{"formula": "Pt4SeS7", "case": "neutral vacant platinum site (next to 6 S) in a sheet, 36-atom cell", "xc": "GGA-PBEsol", "remark": "doubtful", "valence band maximum below the vacuum level [eV]": 6.13}
{"formula": "tetragonal RbAuO", "sg": "I4/mmm, tetragonal", "case": "(110) surface, 14.0 Å film", "xc": "GGA-PBEsol", "valence band maximum below the vacuum level [eV]": 3.30}
{"formula": "cubic ZrOS", "case": "(001) surface, 11.4 Å film", "xc": "revPBE", "valence band maximum below the vacuum level [eV]": 4.61}
{"formula": "chalcopyrite CuGaTe2", "case": "(110) surface, 8.5 Å film", "xc": "r²SCAN", "valence band maximum below the vacuum level [eV]": 4.91}
{"formula": "orthorhombic Ga2S3", "sg": "Imm2, orthorhombic", "case": "(100) surface, 7.3 Å film", "xc": "HSE", "valence band maximum below the vacuum level [eV]": 7.09}
{"formula": "InGaS2", "sg": "R3m", "case": "sheet, 4 layers", "xc": "HSE06@PBE", "remark": "doubtful", "valence band maximum below the vacuum level [eV]": 5.62}
{"formula": "trigonal InGaSb2", "sg": "P3m1, trigonal", "case": "(11-20) surface, 4.5 Å film", "xc": "PBEsol+D3", "valence band maximum below the vacuum level [eV]": 5.12}
{"formula": "trigonal In2PSb", "sg": "P3m1, trigonal", "case": "(11-20) surface, 17.8 Å film", "xc": "GGA-PBEsol", "valence band maximum below the vacuum level [eV]": 4.57}
{"formula": "rhombohedral BiSbSe3", "sg": "R3m, rhombohedral", "case": "free-standing 2D crystal, 3 layers", "xc": "r²SCAN+D3(BJ)", "remark": "doubtful", "valence band maximum below the vacuum level [eV]": 5.50}
{"formula": "rhombohedral MgZn4S5", "sg": "R3m, rhombohedral", "case": "(11-20) surface, 3.9 Å film", "xc": "LDA+U", "valence band maximum below the vacuum level [eV]": 6.73}
{"formula": "orthorhombic Bi2Se3", "sg": "Pnma, orthorhombic", "case": "(100) surface, 17.5 Å film", "xc": "r²SCAN+rVV10", "valence band maximum below the vacuum level [eV]": 5.49}
{"formula": "tetragonal Sc4InN5", "sg": "I4/mmm, tetragonal", "case": "(110) surface, 9.0 Å film", "xc": "r²SCAN", "valence band maximum below the vacuum level [eV]": 3.94}